Calculated properties

Task: estimate the GGA-PBEsol result for MgIn2Te4 in P-42m.
Answer: net spin moment 0.00 μ_B/atom

Task: estimate the r2SCAN meta-GGA result for Ta4C5 in I4/m (remark: the magnetic order is undecided).
Answer: net spin moment 0.00 μ_B/atom

Task: estimate the r2SCAN meta-GGA result for Re3Pt9B4 in P-62m.
Answer: net spin moment 0.00 μ_B/atom

Task: estimate the r²SCAN+rVV10 result for half-Heusler TiNiGe.
Answer: net spin moment 0.00 μ_B/atom

Task: estimate the r2SCAN meta-GGA result for GaIr(BO3)2 in R-3.
Answer: net spin moment 0.00 μ_B/atom

Q: What does r²SCAN+D4 give for Y6PtTe5 in P-3m1?
A: The net spin moment is 0.00 μ_B/atom.

Task: estimate the r2SCAN meta-GGA result for Bi1 Br3 Se4 W2 in P312.
Answer: net spin moment 0.00 μ_B/atom

Q: What does r²SCAN+U+rVV10 give for F12 Mg1 V2 in P21?
A: The net spin moment is 0.00 μ_B/atom.

Q: What does r2SCAN meta-GGA give for Fe1 Mn1 Si2 Y1 in I-4m2?
A: The net spin moment is 0.00 μ_B/atom.

Q: What does r²SCAN+rVV10 give for As1 Co2 Sn1 in P21/c (remark: the magnetic order is undecided)?
A: The net spin moment is 0.00 μ_B/atom.

Q: What does r²SCAN+rVV10 give for KSr2YPtZn3 in Cm?
A: The net spin moment is 0.00 μ_B/atom.

Q: What does r2SCAN meta-GGA give for Li1 Mn2 Si1 in F-43m?
A: The net spin moment is 0.25 μ_B/atom.

Q: What does r2SCAN meta-GGA give for Li1 O6 Sb1 Te1 in R3?
A: The net spin moment is 0.00 μ_B/atom.

Q: What does r2SCAN meta-GGA give for C2 Nd28 O41 in P-1 (remark: 4f moments left out)?
A: The net spin moment is 0.00 μ_B/atom.

Q: What does GGA-PBEsol give for Sc5Mg2Hf2Ga4B16 in R-3m?
A: The net spin moment is 0.00 μ_B/atom.

Q: What does r2SCAN meta-GGA give for N2 Ti1 Zn1 in P-4m2?
A: The net spin moment is 0.00 μ_B/atom.

Task: estimate the r2SCAN meta-GGA result for BaRhCu2Al2 in P4/nmm.
Answer: net spin moment 0.00 μ_B/atom

Task: estimate the r²SCAN+U result for Bi5 Lu3 O12 in P212121.
Answer: net spin moment 0.00 μ_B/atom

Task: estimate the r²SCAN+rVV10 result for O8 V2 W1 in Cmcm.
Answer: net spin moment 0.00 μ_B/atom

Task: estimate the r²SCAN+rVV10 result for O47 Si24 in P2.
Answer: net spin moment 0.00 μ_B/atom

Q: What does r2SCAN meta-GGA give for Cu2 Ge5 P8 Zn1 in C2?
A: The net spin moment is 0.00 μ_B/atom.

Task: estimate the r²SCAN+rVV10 result for Cu1 S4 Sc2 Tl1 in P2/m.
Answer: net spin moment 0.00 μ_B/atom

Task: estimate the HSE06 hybrid DFT result for La1 Mg1 O6 Sr1 Ta1 in P21.
Answer: net spin moment 0.00 μ_B/atom

Q: What does r2SCAN meta-GGA give for Lu1 Ru4 Sc2 W1 in I4/mmm?
A: The net spin moment is 0.00 μ_B/atom.